Computed values

* Y$_{12}$Fe$_{2}$Ni$_{2}$GaPb [Immm, no. 71]: r2SCAN meta-GGA mass density 5.66 g/cm³, E$_{coh}$ per atom 4.37 eV atom⁻¹, density of states at the Fermi level 0.522 per eV per atom
* alpha-As2Te3 [C2/m]: r²SCAN+rVV10 mass density 6.04 g/cm³, formation energy ΔE$_{cp}$ relative to the most competing phases -7 meV per atom, E$_{coh}$ per atom 2.73 eV atom⁻¹ [lab value: density 6 g/cm³ (monoclinic, single crystal, 293 K), cohesive energy 2.64 eV per atom (heats of formation)]
* La5Ni2As [P21/c]: r2SCAN meta-GGA mass density 6.76 g/cm³, formation energy ΔE$_{cp}$ relative to the most competing phases 54 meV per atom, E$_{coh}$ per atom 4.54 eV atom⁻¹, density of states at the Fermi level 0.93 per eV per atom
* Au2WSiTe5 [P-1]: r²SCAN+rVV10 mass density 8.24 g/cm³, formation energy ΔE$_{cp}$ relative to the most competing phases 99 meV per atom, E$_{coh}$ per atom 3.73 eV atom⁻¹, density of states at the Fermi level 0.21 per eV per atom
* BaSn$_{2}$AsN [P2$_{1}$/c, no. 14]: r2SCAN meta-GGA mass density 5.86 g/cm³, formation energy ΔE$_{cp}$ relative to the most competing phases 268 meV per atom, E$_{coh}$ per atom 3.54 eV atom⁻¹
* TiGeMoO6 [P-421m]: r²SCAN+U mass density 5.53 g/cm³, formation energy ΔE$_{cp}$ relative to the most competing phases 28 meV per atom
* RbCuHfS3 [Cmcm]: r2SCAN meta-GGA mass density 5.23 g/cm³, formation energy ΔE$_{cp}$ relative to the most competing phases -97 meV per atom, E$_{coh}$ per atom 4.79 eV atom⁻¹
* Ga2HfTaN5 [Pm]: r2SCAN meta-GGA mass density 9.13 g/cm³, formation energy ΔE$_{cp}$ relative to the most competing phases 71 meV per atom, E$_{coh}$ per atom 5.96 eV atom⁻¹
* NbFe2Rh3 [Cmmm]: r2SCAN meta-GGA mass density 10.46 g/cm³, formation energy ΔE$_{cp}$ relative to the most competing phases 21 meV per atom, E$_{coh}$ per atom 5.71 eV atom⁻¹, density of states at the Fermi level 0.58 per eV per atom
* Ti$_{3}$Mo$_{2}$N$_{5}$ [R-3m, no. 166]: r2SCAN meta-GGA mass density 6.96 g/cm³, E$_{coh}$ per atom 6.17 eV atom⁻¹, density of states at the Fermi level 0.503 per eV per atom
* Zr$_{2}$SbO$_{6}$ [Cc, no. 9], non-spin-polarized: r2SCAN meta-GGA mass density 6.01 g/cm³, E$_{coh}$ per atom 6.40 eV atom⁻¹
* Sr2VO4F [P21/c]: r2SCAN meta-GGA mass density 4.06 g/cm³, formation energy ΔE$_{cp}$ relative to the most competing phases 20 meV per atom, E$_{coh}$ per atom 5.90 eV atom⁻¹
* Cu$_{2}$Ga [R-3m, no. 166], non-spin-polarized: r2SCAN meta-GGA mass density 8.25 g/cm³, E$_{coh}$ per atom 3.60 eV atom⁻¹, density of states at the Fermi level 0.265 per eV per atom
* zirconia [Pbca, no. 61]: r2SCAN meta-GGA mass density 5.11 g/cm³, E$_{coh}$ per atom 7.47 eV atom⁻¹ [lab value: ZrO2 (baddeleyite, P21/c): density 5.89 g/cm³; ZrO2 (phase not stated): cohesive energy 7.6 eV per atom]
* Y$_{2}$Te$_{2}$S [Pmmn, no. 59]: r²SCAN+rVV10 mass density 4.83 g/cm³, formation energy ΔE$_{cp}$ relative to the most competing phases 23 meV per atom, E$_{coh}$ per atom 5.26 eV atom⁻¹
* V2O5 [F-43m]: r²SCAN+rVV10 mass density 3.22 g/cm³, E$_{coh}$ per atom 5.66 eV atom⁻¹ [lab value: V2O5 (Pmmn): cohesive energy 5.68 eV per atom (atomization enthalpy at 298 K, from measured heats, thermochemical cycle); V2O5 (orthorhombic, Pmmn): density 3.35 g/cm³ (theoretical density)]
* ClO2F [P212121]: r2SCAN meta-GGA mass density 2.20 g/cm³, formation energy ΔE$_{cp}$ relative to the most competing phases -1 meV per atom, E$_{coh}$ per atom 2.22 eV atom⁻¹
* MoMnSb$_{2}$ [Cm, no. 8]: r²SCAN+rVV10 mass density 7.51 g/cm³, formation energy ΔE$_{cp}$ relative to the most competing phases 67 meV per atom, E$_{coh}$ per atom 3.82 eV atom⁻¹, density of states at the Fermi level 0.47 per eV per atom
* CaMo$_{3}$N$_{5}$ [Pma2, no. 28], non-spin-polarized: r2SCAN meta-GGA mass density 6.16 g/cm³, E$_{coh}$ per atom 5.46 eV atom⁻¹, density of states at the Fermi level 0.583 per eV per atom
* AuTiSe$_{4}$ [C2/m, no. 12], non-spin-polarized: r²SCAN+rVV10 mass density 7.03 g/cm³, E$_{coh}$ per atom 3.87 eV atom⁻¹
* ZrTi$_{2}$O$_{5}$ [C2/m, no. 12]: r²SCAN+U mass density 4.49 g/cm³, formation energy ΔE$_{cp}$ relative to the most competing phases 115 meV per atom
* Y$_{4}$TiSb$_{5}$ [P-3m1, no. 164]: r²SCAN+rVV10 mass density 6.01 g/cm³, formation energy ΔE$_{cp}$ relative to the most competing phases 21 meV per atom, E$_{coh}$ per atom 4.85 eV atom⁻¹, density of states at the Fermi level 0.21 per eV per atom
* MnGeO$_{2}$(BO$_{3}$) [P2$_{1}$/c, no. 14]: r²SCAN+U mass density 4.94 g/cm³, formation energy ΔE$_{cp}$ relative to the most competing phases 52 meV per atom
* nickel(II) sulfide [P-3m1, no. 164]: r²SCAN+rVV10 mass density 4.70 g/cm³, E$_{coh}$ per atom 4.38 eV atom⁻¹, density of states at the Fermi level 0.829 per eV per atom [lab value: NiS (millerite, R3m): density 5.5 g/cm³ (given as specific gravity); NiS (phase not stated): cohesive energy 797 kJ/mol (heats of formation)]